Al(CH₃)₃ adsorbed on θ-CuAl₂(101) (Al/Cu-terminated); optB88-vdW//rev-vdW-DF2 (remark: the same calculation in rev-vdW-DF2 missed its lab check; some starts fell apart, so it may be short-lived); ΔE_ads (negative for stable adsorption): -0.90 eV; formation energy relative to Al(s), CH₄(g) and H₂(g): 0.92 eV
Ni2Si in Pnma, Li migration by the vacancy mechanism, on Ni's site, paired with a vacancy of Ni, axes b < a < c; optB86b-vdW on r2SCAN geometries (remark: not checked against measurements; activation energies built on it missed their lab check); diffusion barrier along [010]: 1.32 eV; in-plane (001) migration barrier, upper bound: 1.36 eV; upper limit on the migration energy for diffusion in all three dimensions: 1.50 eV; maximum saddle-point energy of the dopant-moving jumps, with the lowest dopant–vacancy pair as zero: 1.32 eV
InAl₇N₈ in Cm, monoclinic, Ce_In defect, an ordered alloy; HSE (remark: not checked against measurements); zero-phonon transition energy for hole capture by the q = 0 defect: 2.63 eV; Franck–Condon shift for hole capture at charge 0: 0.72 eV; average vibrational quantum for hole capture by a center of charge 0: 86 meV; lower bound on the electron–phonon coupling strength (Huang–Rhys S) for hole capture at defect charge 0: 8.4; classical barrier for nonradiative hole capture in charge state 0: 1.26 eV; PL peak position for radiative hole capture by the 0 charge state: 1.91 eV
rock salt magnesium oxide, (Hᵢ + Sc_Mg) complex, charge +1, spin 1/2, about C3v symmetry, nucleus: Mg with 1 H at 1.88 Å and 6 O at 2.04 to 2.24 Å, 1.88 Å from the atom with the most spin, mean of 3 alike; HSE (remark: this charge is never the stable one; the isotropic part lacks core polarization); isotropic HFCC of magnesium-25: 2.51 MHz; anisotropic ²⁵Mg hyperfine coupling constant b (A∥ = a + 2b): -0.51 MHz